| formula | space group | functional | bulk modulus [GPa] |
|---|---|---|---|
| BAl₄P₄As | No. 160 | PET-OMat-S (machine-learned potential) | 85 |
| CaCu6Ga2 | P4/mmm | PET-OMAD-S (machine-learned potential) | 91 |
| Fe5PtPd3Ni | P4mm | SevenNet-l3i5 (machine-learned potential) | 132 |
| Fe₂Co₃Pt₂Ni | No. 119 | PET-OMat-S (machine-learned potential) | 152 |
| L10 VIr | - | DFT-PBEsol | 302 |
| Sr₃Ca₃Si₁₀ | No. 5 | PET-OMat-S (machine-learned potential) | 44 |
| alpha-yttrium fluorosulfide | No. 129 | PET-OMAD-S+D3(BJ) (machine-learned potential) | 118 |
| In6GaSb7 | R3 | SevenNet-l3i5+D3(BJ) (machine-learned potential) | 41 |